First-principles data

tetragonal Ca7PbO4Po4 in I-42m | hybrid DFT (HSE06) | energy of mixing from Pb2OPo and Ca2OPo in the P4/nmm structure: 32.10 meV/atom